rev-vdW-DF2 gives Al6NiRh3 (No. 38) (at 12 GPa) a calculated band gap E_g of 0.00 eV.
PBEsol predicts that LiSc2NbO6 (R3) has a calculated band gap E_g of 3.79 eV.
r²SCAN gives AlMo4Ti (No. 12) (+0.75% uniaxial strain along [001]) a calculated band gap E_g of 0.00 eV.
HSE06 predicts that N5Ti3VW (No. 160) has a calculated band gap E_g of 0.00 eV.
evGW0@r²SCAN predicts that CrCs2F5 (No. 123) has a calculated band gap E_g of 6.94 eV.
AM05 gives Cd2Mg2S7Zn3 (No. 8) a calculated band gap E_g of 2.15 eV.
PBEsol gives As3HfLaZn (No. 11) (+1.2% uniaxial strain along [001]) a calculated band gap E_g of 0.00 eV.
HSE06 gives AgAu2In2Pt (No. 160) a calculated band gap E_g of 0.00 eV.
HSE06 gives Na4AgI5 (R-3m) a calculated band gap E_g of 3.71 eV.
r²SCAN+rVV10 predicts that PbS (No. 186) (on the lattice of PbSe) has a calculated band gap E_g of 0.59 eV. In the lab, unstrained PbS (Fm-3m) shows a band gap of 0.42 eV (300 K).
HSE06 gives AlO4W (No. 44) a calculated band gap E_g of 0.00 eV.
LDA gives C10H16N2O2 (No. 2) (at 1.5 GPa) a calculated band gap E_g of 2.90 eV.
DD-r²SCANH gives double perovskite AlO6Sr2Ta a calculated band gap E_g of 6.12 eV.
HISS+SOC predicts that B5Bi2P2Sb (No. 160) (-3.6% biaxial strain in the (11-20) plane) has a calculated band gap E_g of 0.21 eV.
r²SCAN+SOC gives As2CeCoNi (No. 129) a calculated band gap E_g of 0.00 eV.
HSE06 predicts that O8Pb2V3 (No. 12) has a calculated band gap E_g of 2.27 eV.